First-principles data

Formula	Symmetry	System	Functional	Remark	Result
beta-Si3N4	P63/m	O on N's site next to interstitial O, in its lowest form at each charge	DFT-HSE06	its two charges lie on unlike sites or axes; a charge isn't stable at this strain; not checked against measurements	transition level above the valence band top at -2% biaxial strain in the (001) plane (-1/-3) 5.638 eV
CH4 adsorbed on fluorinated wurtzite ZnO(10-10), with 11.9 F per nm²	-	coverage 0.75 per nm², intact	HSE06-D3//r²SCAN+rVV10	not checked against measurements; the surface is metastable, as it has a lower form	adsorption energy (negative if bound) -0.19 eV
amorphous phase of In-Ga-Zn-O with 2:3:1 cation stoichiometry	-	O atom (bonded to 1 In, 1 Ga and 2 Zn; 3.64 Å from the defect) at an O vacancy (charge +2; the missing O was bonded to 2 Ga and 1 Zn; nearest metals Zn at 1.6 Å, Ga at 2.4 Å, Ga at 2.7 Å, Zn at 3.5 Å and Ga at 3.5 Å)	DFT-r2SCAN	not checked against measurements; a learned potential made the glass; without the cell's charged background, about 0.2 eV higher per unit of positive charge; with the core hole its sign may differ	initial-state O 1s binding-energy shift (relative to its element's mean in the defect-free film) -0.38 eV; initial-state O 1s binding-energy shift (relative to the same atom without the defect) -0.39 eV
polar orthorhombic (Pca21) ZrO2 with Y on 3.12% of the cation sites and Ta on 3.12% of the cation sites	-	stress-free, one quasi-random Zr30YTaO64 cell	r²SCAN+rVV10	not checked against measurements	mean optical permittivity 5.05
aqueous half-reaction [Ru(NH3)6]³⁺ + e⁻ ⇌ [Ru(NH3)6]²⁺	-	-	r²SCAN-D4/SMD//B3LYP-D4 with no outer waters and a literature proton hydration energy	the same calculation in ωB97M-V/SMD missed its lab check; the method's mean absolute error on like measurements is 0.26 V	standard reduction potential vs SHE -0.09 V
adsorbed Mo(C6H6)2 on bare W(110)	-	intact molecule, surface coverage 0.88 nm^-2	r²SCAN+rVV10	partly dissociated, with a bond stretched by over 18%	net Bader charge on the adsorbate -1.60 e; work function change on adsorption -1.68 eV
V_O–H complex near the a-Al2O3/a-In3GaZn2O8 interface	-	in the amorphous In3GaZn2O8, 0.4 Å away from interface 1	HISS	one site in one model; not checked against measurements	binding energy (positive if bound) relative to a free H atom (charge +1 before and after) 3.57 eV
O/Cu(110) with 5.6 O atoms nm⁻² adsorbed on the originally clean surface	-	surface area of 0.72 nm² per cell	r²SCAN+rVV10	a rebuilt layer, which a real surface needn't reach	number of broken back bonds in the cell 12
γ-InSe	R3m	Ge on Se's site, on the 3a site with 3 In neighbours at a mean 2.65 Å	r²SCAN+rVV10	-	unpaired electrons (charge 0) 0.0; unpaired electrons (charge -1) 1; unpaired electrons (charge -2) 0.0; local moment on the Ge atom (charge -1, in its PAW sphere) 0.21 μB
Ge(110), with one H on each top Ge atom	-	etch step (*Ge)(*GeH)GeF2 + HCl(g) → (*Ge)GeClF2 + *GeH2 (HCl breaking the Ge-Ge chain bond; once the site has reacted with 1 HF), 1.36 nm² cell	transition-state theory on r²SCAN+rVV10	this method missed its lab check on barriers	log10 of the rate of crossing the barrier in s⁻¹ (from the gas at 1 Torr, per free site, 25 °C) -17.0; log10 of the rate of crossing the barrier in s⁻¹ (from the gas at 1 Torr, per free site, 250 °C) -8.6; log10 of the rate of crossing the barrier in s⁻¹ (from the gas at 1 Torr, per free site, 600 °C) -3.9; log10 of the rate constant of crossing the barrier in s⁻¹ (from the adsorbed state, 25 °C) -11.7; log10 of the rate constant of crossing the barrier in s⁻¹ (from the adsorbed state, 250 °C) -1.5; log10 of the rate constant of crossing the barrier in s⁻¹ (from the adsorbed state, 600 °C) 4.0
D022 TaPd3	I4/mmm	-	r²SCAN+SOC	not checked against measurements	Fermi surface area summed over both spins 20.0 Å⁻²; mean Fermi velocity 6.23 ×10⁵ m/s; density of states at the Fermi level 0.330 states/(eV atom)
an antiparallel bilayer of WS2 on MoS2 in AbA CbC stacking	-	sites lettered from the bottom, anions in capitals, strained to a common lattice, in an applied vertical field D/ε0, positive upward, atoms held fixed, steps are vacuum above minus below, without the applied field's own drop	r²SCAN+rVV10	not checked against measurements	electrostatic potential step at -2 V/nm -2009.9 mV; electrostatic potential step at -1 V/nm -990.1 mV; electrostatic potential step at -0.4 V/nm -378.3 mV; electrostatic potential step at 0 V/nm 29.6 mV; electrostatic potential step at 0.4 V/nm 437.4 mV; electrostatic potential step at 1 V/nm 1049.6 mV
bond cleavage in gaseous InCl(OH)2⁻ yielding In(OH)2⁻ and a neutral Cl atom	-	-	ωB97M-V//ωB97X-D3(BJ)	not checked against measurements	dissociation energy at 0 K 3.10 eV
monoclinic Ga2O3	-	Mg–vacancy complex (Mg_{Ga}–V_{O}), charge 0, spin 1/2, on the O site with 3 Ga at a mean 1.91 Å and the Ga site with 6 O at a mean 2.00 Å, about C1 symmetry, nucleus: O with 3 Ga at 1.84 to 1.95 Å, 1.84 Å from the atom with the most spin	PBEsol on HSE06 geometries	this charge is never the stable one	isotropic ¹⁷O hyperfine coupling a -44.4 MHz; axial ¹⁷O hyperfine coupling b (A∥ = a + 2b) -9.30 MHz; quadrupole coupling eQVzz/h of ¹⁷O 6.63 MHz; net spin on the atom (in its Voronoi cell) 0.060 electrons
cleavage of the Si–Ge bond by HF in water for the SiH3-GeH3 cluster model of SiGe	-	plus 3 explicit H2O, etchant conc. 1 M, proceeding associatively	LC-ωPBE-D3(BJ)/SMD//B3LYP-D4	this method missed its lab check	Gibbs energy of the reactant complex relative to the separated reactants (25 °C) 28.7 kJ/mol; Gibbs energy of the first transition state relative to the separated reactants (Si-F forms and 2 H transfers, 25 °C) 85.6 kJ/mol; Gibbs energy of the intermediate relative to the separated reactants (adduct, 25 °C) 83.5 kJ/mol; Gibbs energy of the second transition state relative to the separated reactants (Si-Ge breaks and 2 H transfers, 25 °C) 101.2 kJ/mol; Gibbs energy of the product complex relative to the separated reactants (25 °C) -40.5 kJ/mol
vacancy-compensated Er-doped Pca2₁ HfO2, Er on 6.25% of cation sites and vacancies on 1.56% of O sites	-	(001) layer strained biaxially by +2%, random alloy modelled by a single Hf30Er2O63 SQS, no domain walls, long axis as 1 and polarization direction as 3, fluorite taken as the nonpolar reference	DFT-r2SCAN	not checked against measurements	piezoelectric constant d33,f of a clamped film (along its normal) -5.68 pm/V
dissociative electron attachment to gas-phase IrO3 yielding O⁻ and IrO2	-	-	PBE0-D3(BJ)//ωB97X-D3(BJ)	not checked against measurements	thermochemical threshold energy at 0 K 3.02 eV
the gas-phase dissociative ionization e⁻ + InCl(OMe) → In(OMe)⁺ + Cl + 2 e⁻	-	-	PBE0-D3(BJ)//ωB97X-D3(BJ)	not checked against measurements	thermochemical threshold energy at 0 K 10.24 eV
amorphous phase of In-Ga-Zn-O with 3:1:2 cation stoichiometry	-	O atom (bonded to 1 Ga and 3 Zn; 2.66 Å from the defect) at interstitial H (charge -1; as H on metal; nearest metals Zn at 1.8 Å, In at 1.9 Å, Zn at 2.5 Å, In at 2.7 Å and Ga at 3.3 Å)	DFT-r2SCAN	such values missed their lab check; a learned potential made the glass; usually not the lowest form at this charge; includes a lasting rearrangement of the glass	quadrupole coupling C_Q of ¹⁷O -2.37 MHz; field-gradient asymmetry η 0.57
elementary step Zn(C2H5)(hfac)* → hfac* + Zn(C2H5)* over Ru(0001)	-	hfac: hexafluoroacetylacetonate	harmonic transition-state theory on r²SCAN+rVV10//rev-vdW-DF2	the same calculation in rev-vdW-DF2 missed its lab check on barriers; the saddle has no imaginary mode on a rigid slab	log10 of the forward rate constant in s⁻¹ (200 °C) 10.2; log10 of the forward rate constant in s⁻¹ (300 °C) 10.7; log10 of the forward rate constant in s⁻¹ (400 °C) 11.1; log10 of the backward rate constant in s⁻¹ (300 °C, per site at unit coverages) 10.7; log10 of the reaction probability per collision from the gas (300 °C) 0.0
amorphous SiO2 film surface with an areal OH density of 4.1/nm²	-	HfI4 adsorbed on a full inhibitor layer of bis(dimethylamino)dimethylsilane (bound by SiMe2(NMe2)2 + H* → SiC4H12N* + C2H7N; 2.1 per nm²), A = 1.45 nm² per cell	r²SCAN+rVV10	one patch of a glass that a learned potential made; the slab has a lower form	shortest distance from the molecule's Hf to an inhibitor's N 2.56 Å; shortest distance from the molecule's Hf to the surface's O 2.31 Å; height of the precursor's Hf above the undisturbed layer's top heavy atom -0.3 Å; net Bader charge of the adsorbed molecule 0.04 e
bimolecular gas-phase exchange InCl3 + Si2H6 → InHCl2 + SiH3SiH2Cl	-	-	ωB97M-V//ωB97X-D3(BJ)	not checked against measurements	reaction enthalpy at 298 K 0.2 kJ/mol; Gibbs energy of reaction at 100 °C and 1 bar -8.8 kJ/mol; Gibbs energy of reaction at 200 °C and 1 bar -11.4 kJ/mol; Gibbs energy of reaction at 300 °C and 1 bar -14.2 kJ/mol; Gibbs energy of reaction at 400 °C and 1 bar -17.1 kJ/mol
monoclinic ZrO2 (P21/c) alloyed with Y and W at 12.5% and 6.25% of the metal sites, respectively	-	fully relaxed Zr26Y4W2O64 supercell, one special quasi-random structure	r²SCAN+rVV10	-	monoclinic angle 98.9 degrees; volume per cation site 35.33 Å³
wurtzite GaN	P63mc	Mn on Ga's site, in its lowest form at each charge	DD-r²SCAN	not checked against measurements	lowest principal value of the elastic dipole (positive if it expands the crystal) (charge -1, Fermi level at the valence band top) 5.1 eV; middle principal value of the elastic dipole (positive if it expands the crystal) (charge -1, Fermi level at the valence band top) 5.1 eV; highest principal value of the elastic dipole (positive if it expands the crystal) (charge -1, Fermi level at the valence band top) 7.6 eV
amorphous In-Ga-Zn oxide (In:Ga:Zn = 2:2:1)	-	In atom (bonded to 4 O; 3.78 Å from the defect) at interstitial H (charge -1; as H on metal; nearest metals In at 1.7 Å, In at 3.1 Å, In at 3.2 Å, Ga at 3.4 Å and Ga at 3.5 Å)	DFT-r2SCAN	not checked against measurements; a learned potential made the glass; usually not the lowest form at this charge; includes a lasting rearrangement of the glass; without the cell's charged background, about 0.2 eV higher per unit of positive charge; with the core hole its sign may differ	initial-state In 1s binding-energy shift (relative to its element's mean in the defect-free film) -0.12 eV; initial-state In 1s binding-energy shift (relative to the same atom without the defect) -0.01 eV
gas-phase dissociative electron attachment e⁻ + IrCp(CO)(py) → IrCp(CO)⁻ + pyridine	-	py: pyridine	B2GP-PLYP-D3(BJ)//ωB97X-D3(BJ)	not checked against measurements	thermochemical threshold energy at 0 K 0.32 eV
gas-phase reaction Hf(GeH3)(NMe2)3 → Hf(NMe2)3 + GeH3	-	-	PBE0-D3(BJ)	-	Hf-Ge distance to the leaving ligand in the reactant 2.760 Å; total Wiberg-Mayer bond order to the leaving ligand 0.76; relaxed force constant of the bond that breaks 103 N/m; Bader charge on the leaving ligand in the reactant -0.57 e; electronic dissociation energy to unrelaxed fragments 318 kJ/mol
Pbcn ZrO2 (111) slab in vacuum (5 cation layers)	-	orientation given for a 5.0 × 5.6 × 5.2 Å bulk cell, top and bottom each with 2 × (O exchanged for 2 F) per 48 Å²	r²SCAN on r²SCAN+rVV10 geometries	not checked against measurements; the Pbcn crystal isn't quite a minimum	surface energy (mean of both faces, relative to the crystal and free HF and H2O at 0 K) -0.33 J/m²; energy relative to the bulk monoclinic (P21/c) phase and free HF and H2O at 0 K 27.0 meV per cation; energy change from the bare film (per O replaced by 2 F, taking up HF and giving off H2O, negative if favorable) -2.485 eV; magnitude of the difference between its faces' vacuum levels 0.00 eV
the reaction CCHCHCHC* → CHCHC* + CHC* on Rh(211)	-	-	rev-vdW-DF2	this method missed its lab check	activation barrier from the adsorbed reactant 1.17 eV
L12 Ir3Ta	Pm-3m, no. 221	-	DFT-PBEsol	not checked against measurements	electron-phonon coupling constant λ 0.203; transport electron-phonon coupling constant λ_tr 0.203; logarithmic average phonon energy ω_log 18.9 meV
LuPd2Si2	I4/mmm, no. 139	(111) surface orientation, [1-10] transport direction, no grain boundaries, purely diffuse surface scattering	r²SCAN + a Boltzmann size-effect model	not checked against measurements; its bulk resistivity comes from a calculation that missed its lab check	square-wire resistivity at 295 K (5 nm wide) 48.3 μΩ cm; square-wire resistivity at 295 K (10 nm wide) 35.9 μΩ cm; square-wire resistivity at 295 K (20 nm wide) 29.0 μΩ cm
amorphous HfO2 film surface with an areal OH density of 6.7/nm²	-	reaction O-H* + BuCHCH2 → O-(BuCHCH2·H)* (BuCHCH2 = 1-hexene), A = 1.19 nm² per cell	rev-vdW-DF2//r²SCAN+rVV10	r2SCAN+rVV10 missed its lab check on barriers; one patch of a glass that a learned potential made	activation barrier (from the adsorbed state) 1.57 eV; transition-state energy (relative to the separated reactants) 0.84 eV